transition-state theory on ωB97M-V//r2SCAN+rVV10 gives the reaction [C2H3O2]* + Mo(CO)6 → [C2H3O2]Mo(CO)5* + CO at a full inhibitor layer of acetic acid (bound by AcOH + OH* → C2H3O2* + H2O; 3.4 per nm²), less one molecule per cell, on amorphous SiO2 with 4.1 OH/nm² (1.45 nm² surface unit cell, gas-phase pressure of 10 Pa) (remark: not checked against measurements; one patch of a glass that a learned potential made; the slab has a lower form; with estimated vibrations) a log k (base 10, k in s⁻¹) for the surface reaction from the adsorbed state at 250 °C of -0.4.